Formula	Symmetry	Functional	Formation energy [eV per atom]
Sc3CoAl3Ga2 intermetallic	P-62m	GAM	-0.47
cobalt aluminum germanide (Co2AlGe2)	P-3m1	PET-OMat-S (machine-learned potential)	-0.30